Simulation summary

Task: estimate the r²SCAN+rVV10 result for the reaction PH3(g) → PH2* + H* (dissociative adsorption) at the two atoms of one dimer (bare Si and bare Si) on otherwise H-passivated Si(001)-2×1 surface (periodic surface cell, 2.36 nm²) (remark: this method missed its lab check on barriers).
Answer: activation barrier (from the adsorbed state) 0.58 eV, transition-state energy (relative to the separated reactants) -0.51 eV and reverse barrier 1.98 eV

Q: What does HSE06-D3(BJ)//r²SCAN+rVV10 with a CCSD(T) cluster correction give for the etch step (*O)2(*S)SiF + HCl(g) → (*O)2SiClF + *SH (HCl breaking the Si-S back bond; S in place of one of the site's O neighbours) on α-cristobalite SiO2(101) with 4.9 single silanols per nm² (1.63 nm² cell) (remark: r2SCAN+rVV10 missed its lab check on barriers)?
A: The activation barrier (from the adsorbed state) is 1.50 eV, the transition-state energy (relative to the separated reactants) is 1.21 eV, the reverse barrier is 0.54 eV and the overall barrier (largest rise from any state to a later one) is 1.50 eV.